Simulation summary

When Ga4SSe3 [P63mc, no. 186] is calculated with r²SCAN+rVV10 and r²SCAN, the strongest infrared line is 271 cm-1, the strongest infrared line's intensity is 537 km/mol, the total infrared intensity is 1365 km/mol and the highest polar longitudinal frequency is 334 cm-1.

We ran PBEsol+U on Ba3CaRhO6 [R-3c] and found that its strongest infrared line is 441 cm-1, its strongest infrared line's intensity is 1739 km/mol, its total infrared intensity is 8062 km/mol and its highest polar longitudinal frequency is 559 cm-1.

We ran r²SCAN+rVV10 and r²SCAN on palladium selenite [P21/m, no. 11] and found that its strongest infrared line is 707 cm-1, its strongest infrared line's intensity is 518 km/mol, its total infrared intensity is 2051 km/mol and its highest polar longitudinal frequency is 806 cm-1.

We ran r2SCAN meta-GGA on INZn2 [Pnma, no. 62] and found that its strongest infrared line is 682 cm-1, its strongest infrared line's intensity is 496 km/mol, its total infrared intensity is 1771 km/mol and its highest polar longitudinal frequency is 720 cm-1.

We ran r2SCAN meta-GGA on B2Ga2O7Sr [Cmcm, no. 63] and found that its strongest infrared line is 1343 cm-1, its strongest infrared line's intensity is 2348 km/mol, its total infrared intensity is 8549 km/mol and its highest polar longitudinal frequency is 1449 cm-1.

We ran r2SCAN meta-GGA on cubic lanthana and found that its strongest infrared line is 279 cm-1, its strongest infrared line's intensity is 1880 km/mol, its total infrared intensity is 4591 km/mol and its highest polar longitudinal frequency is 538 cm-1.

We ran r²SCAN+U and HSE06 on CsMn(CN)3 [Fm-3m] and found that its strongest infrared line is 2034 cm-1, its strongest infrared line's intensity is 3848 km/mol, its total infrared intensity is 11848 km/mol and its highest polar longitudinal frequency is 2111 cm-1.

We ran r²SCAN+rVV10 and r²SCAN on As2Ba2Zn [Ibam, no. 72] and found that its strongest infrared line is 155 cm-1, its strongest infrared line's intensity is 355 km/mol, its total infrared intensity is 1378 km/mol and its highest polar longitudinal frequency is 200 cm-1.

When GaMnS7Sm3 [P63, no. 173] is calculated with r²SCAN and HSE06, the strongest infrared line is 204 cm-1, the strongest infrared line's intensity is 1268 km/mol, the total infrared intensity is 5647 km/mol and the highest polar longitudinal frequency is 398 cm-1.

When PS2ScSe2 [P-1, no. 2] is calculated with r²SCAN+rVV10 and r²SCAN, the strongest infrared line is 507 cm-1, the strongest infrared line's intensity is 467 km/mol, the total infrared intensity is 2056 km/mol and the highest polar longitudinal frequency is 555 cm-1.

We ran r2SCAN meta-GGA on tetragonal silicon disulfide and found that its strongest infrared line is 496 cm-1, its strongest infrared line's intensity is 863 km/mol, its total infrared intensity is 1544 km/mol and its highest polar longitudinal frequency is 583 cm-1.

When F4MnSn [P-1, no. 2] is calculated with r²SCAN+U and HSE06, the strongest infrared line is 380 cm-1, the strongest infrared line's intensity is 309 km/mol, the total infrared intensity is 1943 km/mol and the highest polar longitudinal frequency is 497 cm-1.

We ran r²SCAN+rVV10 and r²SCAN on Mg2Te3Zn [Cc, no. 9] and found that its strongest infrared line is 241 cm-1, its strongest infrared line's intensity is 258 km/mol, its total infrared intensity is 1338 km/mol and its highest polar longitudinal frequency is 286 cm-1.

When Ba2O3Zn [C2/c, no. 15] is calculated with r2SCAN meta-GGA, the strongest infrared line is 539 cm-1, the strongest infrared line's intensity is 565 km/mol, the total infrared intensity is 3509 km/mol and the highest polar longitudinal frequency is 615 cm-1.

When BaBeLa2O5 [P21/c, no. 14] is calculated with r2SCAN meta-GGA, the strongest infrared line is 199 cm-1, the strongest infrared line's intensity is 956 km/mol, the total infrared intensity is 7889 km/mol and the highest polar longitudinal frequency is 814 cm-1.

We ran r²SCAN+U and HSE06 on monoclinic iron(III) niobate [P2/c, no. 13] and found that its strongest infrared line is 570 cm-1, its strongest infrared line's intensity is 1827 km/mol, its total infrared intensity is 9605 km/mol and its highest polar longitudinal frequency is 847 cm-1.